First-principles data

At the PBE0-D3(BJ) level, the gas-phase reaction Mg(NMe2)2 → MgH(NMe2) + MeN=CH2 (remark: not checked against measurements; the saddle lies below the separated products) shows a one-step activation enthalpy at 298 K of 117.6 kJ/mol and a ΔS‡ (298 K, 1 bar), one step of 7 J/(mol K).
At the ωB97M(2)//PBE0-D3(BJ) level, the gas-phase reaction MgEt2 + NH3 → MgEt(NH2) + C2H6 (remark: not checked against measurements; the barrier from the reactants' complex may be much higher) shows a H_TS − ΣH(separated reactants) at 298 K, one step of 10.9 kJ/mol.
According to ωB97M-V//PBE0-D3(BJ), the gas-phase reaction SbH2(OEt) → SbH + EtOH (remark: not checked against measurements; the products need a change of spin) has a one-step activation enthalpy at 298 K of 197.6 kJ/mol, a one-step free-energy barrier, ΔG‡, at T = 298 K and p = 1 bar of 196 kJ/mol, a one-step free-energy barrier, ΔG‡, at T = 500 K and p = 1 bar of 195 kJ/mol and a one-step free-energy barrier, ΔG‡, at T = 700 K and p = 1 bar of 194 kJ/mol.
According to PBE0-D3(BJ)//ωB97X-D3(BJ), the gas-phase reaction Hf(CH3)2Cp2 + Si(OH)(OSiH3)3 → Hf(CH3)Cp2(OH) + Si(CH3)(OSiH3)3 (second reactant: a molecular model of a lone silanol; surface modeled: silica) (remark: not checked against measurements) has an enthalpy barrier at 298 K with respect to the free reactants on the singlet potential energy surface of 50.8 kJ/mol.
At the ωB97M-V//ωB97X-D3(BJ) level, the gas-phase ligand exchange Si(CH3)3(N(CH3)2) + AlCl3 → SiCl(CH3)3 + Al(N(CH3)2)Cl2 (remark: not checked against measurements; the saddle lies below the separated products) shows an enthalpy barrier at 298 K with respect to the free reactants on the singlet potential energy surface of -14.9 kJ/mol.
According to r2SCAN-D4//ωB97X-D3(BJ), the gas-phase reaction Si(OCH3)3(CH2CH2CH3) + Si(OH)(OSiH3)3 → Si(OCH3)2(CH2CH2CH3)(OSi(OSiH3)3) + CH3OH (second reactant: a molecular model of a lone silanol; surface modeled: silica) (remark: not checked against measurements) has an enthalpy barrier at 298 K with respect to the free reactants on the singlet potential energy surface of 46.7 kJ/mol.
At the PW6B95-D3(BJ)//ωB97X-D3(BJ) level, the reaction GeH4(g) + SiH4(g) → GeH3SiH3(g) + H2(g) (remark: not checked against measurements) shows an enthalpy barrier at 298 K with respect to the free reactants on the singlet potential energy surface of 281.4 kJ/mol.
According to ωB97M(2)//PBE0-D3(BJ), the gas-phase reaction TiCp2(OtBu)2 → TiCp2(OH)(OtBu) + Me2C=CH2 (remark: not checked against measurements) has a one-step activation enthalpy at 298 K of 230.4 kJ/mol.
At the r2SCAN-D4//PBE0-D3(BJ) level, the gas-phase reaction In(OMe)3 → InH(OMe)2 + HCHO (remark: not checked against measurements) shows a one-step activation enthalpy at 298 K of 119.6 kJ/mol.
At the CCSD(T)//ωB97X-D3(BJ) level, the gas-phase oxidative addition RhCp(CO) + H2O → RhHCp(OH)(CO) (remark: the same calculation in ωB97M-V missed its lab check on activation energies; its basis overbinds saddles with such heavy atoms, so the barrier is probably too low) shows an enthalpy barrier at 298 K with respect to the free reactants on the singlet potential energy surface of 6.8 kJ/mol.
According to r2SCAN-D4//PBE0-D3(BJ), the gas-phase reaction ZrCl3(NHiPr) → ZrCl3(NH2) + propene (remark: not checked against measurements) has a one-step activation enthalpy at 298 K of 261.6 kJ/mol.
According to ωB97M(2)//PBE0-D3(BJ), the gas-phase reaction InH2(CF3) → InH + CHF3 (remark: not checked against measurements) has a one-step activation enthalpy at 298 K of 231.6 kJ/mol.
At the ωB97M-V//PBE0-D3(BJ) level, the gas-phase reaction Sn(nPr)4 → SnH(nPr)3 + propene (remark: not checked against measurements) shows a one-step activation enthalpy at 298 K of 302.5 kJ/mol, a one-step free-energy barrier, ΔG‡, at T = 298 K and p = 1 bar of 300 kJ/mol, a one-step free-energy barrier, ΔG‡, at T = 500 K and p = 1 bar of 298 kJ/mol and a one-step free-energy barrier, ΔG‡, at T = 700 K and p = 1 bar of 294 kJ/mol.
According to r2SCAN-D4//ωB97X-D3(BJ), the gas-phase reaction MoOF4 + Si(CH3)(OSiH3)3 → Mo(OSi(OSiH3)3)(CH3)F4 (second reactant: a molecular model of a methyl; surface modeled: a low-k organosilicate) (remark: not checked against measurements) has an enthalpy barrier at 298 K with respect to the free reactants on the singlet potential energy surface of 187.4 kJ/mol.
At the ωB97M-V//PBE0-D3(BJ) level, the gas-phase reaction Co(EtCp)2 + H2O → Co(EtCp)(OH) + EtCpH (remark: not checked against measurements; a ground state's spin is unsure; the products need a change of spin; the barrier from the reactants' complex may be much higher) shows a H_TS − ΣH(separated reactants) at 298 K, one step of 115.6 kJ/mol, a single-step activation free energy from separated reactants at 298 K and 1 bar of 157 kJ/mol, a single-step activation free energy from separated reactants at 500 K and 1 bar of 187 kJ/mol and a single-step activation free energy from separated reactants at 700 K and 1 bar of 218 kJ/mol.
According to CCSD(T)//ωB97X-D3(BJ), the reaction Zn(CH3)2(g) + SiH4(g) → Zn(SiH3)(CH3)(g) + CH4(g) (remark: not checked against measurements; its basis overbinds saddles with such heavy atoms, so the barrier is probably too low) has an enthalpy barrier at 298 K with respect to the free reactants on the singlet potential energy surface of 180.1 kJ/mol.
At the ωB97M(2)//ωB97M-V level, the gas-phase reaction Ti(iBu)4 → TiH(iBu)3 + Me2C=CH2 (remark: not checked against measurements; the saddle lies below the separated products) shows a one-step activation enthalpy at 298 K of 105.9 kJ/mol.
According to r2SCAN+rVV10//PBE0-D3(BJ), the gas-phase reaction AlCpI2 → AlCp + I2 (remark: the same calculation in ωB97M-V missed its lab check on main-group barriers; the saddle lies below the separated products; a bond opens before this saddle, over an unknown barrier) has a ΔH‡(298 K), single step of 250.9 kJ/mol.
At the r2SCAN-D4//ωB97X-D3(BJ) level, the gas-phase silylation Ga(CH3)3 + SiH2Cl2 → Ga(SiHCl2)(CH3)2 + CH4 (remark: not checked against measurements) shows an enthalpy barrier at 298 K with respect to the free reactants on the singlet potential energy surface of 109.7 kJ/mol.
According to ωB97M(2)//PBE0-D3(BJ), the gas-phase reaction Al(iPr)3 + HF → Al(iPr)2F + C3H8 (remark: not checked against measurements; the reactants first form a complex; the barrier from the reactants' complex may be much higher) has a H_TS − ΣH(separated reactants) at 298 K, one step of -23.9 kJ/mol.
At the r2SCAN-D4//ωB97X-D3(BJ) level, the gas-phase reaction Hf(CH3O)3Cp + SiH3OH → Hf(OSiH3)(CH3O)3 + CpH (second reactant: a molecular model of a lone silanol, in its smallest model; surface modeled: silica) (remark: not checked against measurements) shows an enthalpy barrier at 298 K with respect to the free reactants on the singlet potential energy surface of 23.3 kJ/mol.
According to CCSD(T)//PBE0-D3(BJ), the gas-phase reaction SiF3(OtBu) → SiF3(OH) + Me2C=CH2 (remark: not checked against measurements) has a one-step activation enthalpy at 298 K of 215.2 kJ/mol.
According to ωB97M(2)//PBE0-D3(BJ), the gas-phase reaction ZnH(OMe) → Zn + MeOH (remark: not checked against measurements) has a one-step activation enthalpy at 298 K of 265.9 kJ/mol.
At the r2SCAN-D4//PBE0-D3(BJ) level, the gas-phase reaction SiCl3N(CH3)2 → CH3NCH2 + SiHCl3 (remark: the same calculation in ωB97M-V missed its lab check on main-group barriers) shows a ΔH‡(298 K), single step of 300.8 kJ/mol.